Et2S adsorbed on bare Cu(111), molecular adsorbate, areal density 1.14 nm⁻² / r²SCAN+rVV10 / shortest bond from adsorbate S to surface Cu: 2.29 Å / largest change in S-C bond length on adsorption: 0.020 Å